DFT results

At the HSE06@PBE level, CsRbSn2Cl6 (P4/mmm) shows a calculated VBM–CBM gap of 1.1 eV.